Relaxed structures from a DFT study of these cases:
- perovskite PbTiO3 with 1 Zr for Ti in 8 formula units; stress-free
- perovskite PbZrO3; stress-free

They can include metastable forms, forms that only their symmetry keeps from distorting, and reference structures, such as a clean host or a free molecule. Many lattices were held, and may come from another functional. Learned potentials proposed many of the starting structures, and made any amorphous part.

A crystal, started in the perovskite structure (Pb8Ti7ZrO24), relaxed in PBEsol with the lattice free:
{"group": "P4mm", "cell": {"a": 7.8, "c": 8.447}, "sites": [["O", "1a", 0, 0, 0.0264], ["O", "1a", 0, 0, 0.5195], ["O", "1b", 0.5, 0.5, 0.0225], ["O", "1b", 0.5, 0.5, 0.5049], ["O", "2c", 0, 0.5, 0.0251], ["O", "2c", 0, 0.5, 0.5219], ["O", "4e", 0, 0.2483, 0.7744], ["O", "4e", 0, 0.2497, 0.274], ["O", "4f", 0.2403, 0.5, 0.781], ["O", "4f", 0.2492, 0.5, 0.2716], ["Pb", "4d", 0.2441, 0.2441, 0.9652], ["Pb", "4d", 0.2514, 0.2514, 0.4579], ["Ti", "1a", 0, 0, 0.2365], ["Ti", "1a", 0, 0, 0.7279], ["Ti", "1b", 0.5, 0.5, 0.2335], ["Ti", "2c", 0, 0.5, 0.2325], ["Ti", "2c", 0, 0.5, 0.7312], ["Zr", "1b", 0.5, 0.5, 0.7365]]}

A crystal, started in the perovskite structure (Pb8Ti7ZrO24), relaxed in r2SCAN+rVV10 with the lattice free:
{"group": "P4mm", "cell": {"a": 7.821, "c": 8.408}, "sites": [["O", "1a", 0, 0, 0.0257], ["O", "1a", 0, 0, 0.519], ["O", "1b", 0.5, 0.5, 0.0222], ["O", "1b", 0.5, 0.5, 0.5037], ["O", "2c", 0, 0.5, 0.0245], ["O", "2c", 0, 0.5, 0.5212], ["O", "4e", 0, 0.2482, 0.7742], ["O", "4e", 0, 0.2496, 0.2737], ["O", "4f", 0.2402, 0.5, 0.7802], ["O", "4f", 0.2491, 0.5, 0.2713], ["Pb", "4d", 0.2442, 0.2442, 0.9662], ["Pb", "4d", 0.2511, 0.2511, 0.4589], ["Ti", "1a", 0, 0, 0.2366], ["Ti", "1a", 0, 0, 0.7286], ["Ti", "1b", 0.5, 0.5, 0.2345], ["Ti", "2c", 0, 0.5, 0.2329], ["Ti", "2c", 0, 0.5, 0.7316], ["Zr", "1b", 0.5, 0.5, 0.7368]]}

A crystal, started in the perovskite structure (Pb8Ti7ZrO24), relaxed in LDA with the lattice free:
{"group": "P4mm", "cell": {"a": 7.769, "c": 8.183}, "sites": [["O", "1a", 0, 0, 0.0203], ["O", "1a", 0, 0, 0.5153], ["O", "1b", 0.5, 0.5, 0.019], ["O", "1b", 0.5, 0.5, 0.5], ["O", "2c", 0, 0.5, 0.0201], ["O", "2c", 0, 0.5, 0.5166], ["O", "4e", 0, 0.2485, 0.7728], ["O", "4e", 0, 0.2494, 0.2721], ["O", "4f", 0.2401, 0.5, 0.7795], ["O", "4f", 0.2489, 0.5, 0.2702], ["Pb", "4d", 0.2444, 0.2444, 0.9703], ["Pb", "4d", 0.2506, 0.2506, 0.4627], ["Ti", "1a", 0, 0, 0.2385], ["Ti", "1a", 0, 0, 0.7319], ["Ti", "1b", 0.5, 0.5, 0.2381], ["Ti", "2c", 0, 0.5, 0.2354], ["Ti", "2c", 0, 0.5, 0.734], ["Zr", "1b", 0.5, 0.5, 0.7401]]}
